CsRbMg2Cl6 (P-6m2), -3% (0001) biaxial strain / GGA-PBE / calculated energy band gap: 5.14 eV